First-principles data

Formula & Theory & Remark & Result \\
\hline
reaction TiCp(NH)* → Ti(Cp)* + NH* on N/Ti-terminated TiN(100) & rev-vdW-DF2 & the saddle has no imaginary mode on a rigid slab & transition-state Ti–N bond length for the bond being broken 4.16 angstrom; transition-state net Bader charge of the adsorbate -0.22 e; zero-point energy correction to the forward activation energy -0.02 eV \\
reaction Ti(CH3NCH2)(N(CH3)2)3* → Ti(N(CH3)2)3* + CH3NCH2* on Al-terminated Al3Ti(110) & rev-vdW-DF2 & the barrier may be too low, as DFT didn't follow the whole path & transition-state Ti–N bond length for the bond being broken 3.05 angstrom; magnitude of the imaginary vibrational wavenumber at the saddle point, slab kept rigid 35 cm^-1; transition-state net Bader charge of the adsorbate -1.81 e; zero-point energy correction to the forward activation energy -0.02 eV \\
reaction Ti(N(CH3)2)4* + H* → Ti(N(CH3)2)3* + HN(CH3)2* on Si-terminated C49-TiSi2(021) (axes a < c < b) & rev-vdW-DF2 & the saddle is only one stage's, and another may be higher; DFT didn't follow the whole path & transition-state Ti–N bond length for the bond being broken 2.96 angstrom; forming N-H bond distance at the TS 1.03 angstrom; magnitude of the imaginary vibrational wavenumber at the saddle point, slab kept rigid 69 cm^-1; transition-state net Bader charge of the adsorbate -0.22 e; zero-point energy correction to the forward activation energy 0.11 eV \\